[transition-state theory on r2SCAN+rVV10] hydroxylated α-cristobalite SiO2(101) (single silanols, 4.9 OH/nm²), reaction O-H* + BCl3 + H2O → O-BCl2* + HCl + H2O (first ligand exchange), 1.63 nm² cell (remark: this method missed its lab check on barriers; the products lie above the transition state): log10 of the rate constant of crossing the barrier in s⁻¹ (from an intermediate, 100 °C) = 7.7, log10 of the rate constant of crossing the barrier in s⁻¹ (from an intermediate, 200 °C) = 9.0, log10 of the rate constant of crossing the barrier in s⁻¹ (from an intermediate, 300 °C) = 9.9, log10 of the rate constant of crossing the barrier in s⁻¹ (from an intermediate, 400 °C) = 10.6